compound & symmetry & theory & volume [Å³ per atom] \\
\hline
Ni2Si3 & P-3m1 & PBE & 12.9 \\
TiCoBi & F-43m & PBEsol & 17.5 \\